DFT results

crystal  space group  system  method  remark  result  experiment
WAl5  #182  Mg replacing W, on 1 of 8 sublattice sites  r2SCAN+SOC  -  substitutional energy 2.22 eV  -
HfIrCoAl  F-43m  -  HISS  -  computed bandgap 0.00 eV  -
CaRu4Sn6  I-42m  (001) surface, 9.8 Å film  r2SCAN  -  work function Φ 4.68 eV  -
BaAuAl2Ge  I4mm  (100) surface, 8.9 Å film  PET-MAD-S 1.6 (machine-learned potential)  -  γ_surf 1.00 J/m2  -
gamma-manganese dioxide(001) surface  #12  t_film = 15.0 Å  LDA  not the ground state  EA 6.92 eV  MnO2 (β, P42/mnm): electron affinity 5.29 eV (pyrolytic, n-type, high vacuum after heat treatment)
LaPdGa2Si  C2  In substituting for Si, 1 in 5  r2SCAN  -  substitutional energy 0.33 eV  -
Hf2ZrAl  #123  neutral Al-on-Zr antisite, 32-atom supercell, elemental reference states  PBEsol  -  ΔE_f -0.18 eV  -
PdAgO2(001) surface  #10  t_film = 14.0 Å  PBEsol+DMFT  -  highest long-lived on-site d-electron moment in the paramagnetic (PM) phase 0.510 μ_B; max. d-shell μ_inst 1.176 μ_B; m*/m_band 1.619  -
Ti6CuAl5  #65  neutral Ti monovacancy (next to 6 Al, 2 Cu and 4 Ti), 36-atom simulation cell  LAK  -  electronic DOS in a window of about ±0.4 eV centered on the Fermi energy 0.837 states/eV per atom  -
Ba3Zn4Ge2(010) surface  #12  t_film = 6.6 Å  PBEsol  -  γ_surf 0.78 J/m2  -
ZnSiO3 (zinc metasilicate)  #72  Sn replacing Zn, on 1 of 8 sublattice sites  DD-r2SCANH  -  computed width of the largest electronic gap close to E_F 5.911 eV; computed E_gap (HOMO-LUMO) 5.911 eV  -
CdI2-type hafnium diselenide  -  -  rev-vdW-DF2  -  mean atomic volume 24.8 Å³ per atom  -
Ca2IrZn6(0001) surface  #164  t_film = 11.9 Å  LDA  doubtful  electronic DOS in a window of about ±0.2 eV centered on the Fermi energy 0.426 states/eV per atom  -
Ba2Au4Ga3Sn  #21  -  PBEsol  -  electronic DOS in a window of about ±0.4 eV centered on the Fermi energy 0.485 states/eV per atom  -
Ba3NiO4  #167  Na replacing Ba, on 1 of 12 sublattice sites  N12  -  computed width of the largest electronic gap close to E_F 0.637 eV; computed E_gap (HOMO-LUMO) 0.000 eV  -
YNi2Ge(10-10) surface  #194  t_film = 3.5 Å  HSEsol  -  computed bandgap 0.00 eV  -
CuSeO4  C2/c  neutral Se vacancy, 36-atom cell  DSH  doubtful  computed width of the largest electronic gap close to E_F 3.700 eV  -
HfZr2CoNi2Al3  Amm2  -  vdW-DF3-opt2  -  electronic DOS in a window of about ±0.4 eV centered on the Fermi energy 0.693 states/eV per atom; ΔH_mix relative to Zr3CoNi2Al3 (P-62m) and Hf3CoNi2Al3 (P-62m) 0.225 meV per atom  -
CdSnBi2(110) surface  #122  t_film = 7.1 Å  r2SCAN  -  γ_surf 0.35 J/m2  -
K2BC3N3  #43  Ge replacing N (5-fold site), on 1 of 12 sublattice sites  r2SCAN+D3(BJ)-ATM  -  total spin magnetic moment of the cell 1 μ_B; maximum spin magnetic moment on a single atom 0.094 μ_B  -
BaCuTe2  #129  -  PBEsol  -  computed bandgap 0.00 eV  -
ferric vanadate-IV  -  neutral Fe monovacancy, 24-atom simulation cell  PBEsol+DMFT  not the ground state  highest long-lived on-site d-electron moment in the paramagnetic (PM) phase 4.587 μ_B; max. d-shell μ_inst 4.630 μ_B  -
Ge7Si  Pm  neutral Ge vacancy (site 4 of 14), 32-atom cell  PBEsol  -  average outward displacement of the defect's nearest neighbors -0.326 Å; maximum host-atom displacement 0.470 Å  -
PbCdSn2Se4  #47  -  PBEsol  -  bulk modulus K 58 GPa  -
Au2PdSn  #119  -  r2SCAN+SOC  -  electronic DOS in a window of about ±0.4 eV centered on the Fermi energy 0.439 states/eV per atom  -
Au2SnBi  Pmmn  -  WC  -  mean atomic volume 24.3 Å³ per atom  -
Cr3Si-type Nb3Si  -  Sb replacing Si, on 1 of 8 sublattice sites  HSE12s  -  electronic DOS in a window of about ±0.4 eV centered on the Fermi energy 0.869 states/eV per atom  -
Ti3Ru  Cmcm  (010) surface, 17.7 Å film  r2SCAN  -  electronic DOS in a window of about ±0.2 eV centered on the Fermi energy 0.914 states/eV per atom  -
ZrTi3Ni8  #71  -  PBEsol  -  formation energy per atom -0.40 eV/atom  -
Ca2Ti3O8  C2/m  (110) surface, 15.7 Å film  PBEsol  -  EA 3.34 eV  -
Ti4CO(110) surface  #109  t_film = 4.9 Å  SOGGA  doubtful: it includes the strain energy of another functional's geometry  γ_surf 2.90 J/m2  -
Tl2CrFCl3  #71  -  PBEsol  -  mean atomic volume 23.5 Å³ per atom  -